Computed values

BP (111)B/ZnO (0001)A heterojunction; r²SCAN+rVV10 with HSE06 band edges; valence offset (film less substrate): 2.27 eV; conduction offset (film less substrate): 1.70 eV
Cmcm DyCl3(010) on P-3m1 Ge2Sb2Te5(0001); r²SCAN+rVV10 with HSE06 band edges (remark: 4f levels left out); valence offset (film less substrate): -3.71 eV; conduction offset (film less substrate): 0.743 eV
NaLuS2 (10-14)/SrTiO3 (100) heterojunction; r²SCAN+rVV10 with HSE06 band edges; valence offset (film less substrate): 1.84 eV; conduction offset (film less substrate): 1.75 eV
Pb2OClF (111)/CaCd2As2 (0001) heterojunction; r²SCAN+rVV10 with HSE06 band edges; valence offset (film less substrate): -2.53 eV; conduction offset (film less substrate): -0.0954 eV
CuAlTe2 (110)/Na2Te (110) heterojunction, lattice match 2; r²SCAN+rVV10 with HSE06 band edges; valence offset (film less substrate): 0.857 eV; conduction offset (film less substrate): 0.248 eV
SiS2 (010)/NaMgAs (001) heterojunction; r²SCAN+rVV10 with HSE06 band edges; valence offset (film less substrate): -3.37 eV; conduction offset (film less substrate): -1.25 eV
Y2Ti2O7 (100)/Ag2BaSnSe4 (001) heterojunction; r²SCAN+rVV10 with HSE06 band edges; valence offset (film less substrate): -2.75 eV; conduction offset (film less substrate): 0.878 eV
LuNbO4 (110)/CaBr2 (110) heterojunction; r²SCAN+rVV10 with HSE06 band edges; valence offset (film less substrate): -0.338 eV; conduction offset (film less substrate): -1.02 eV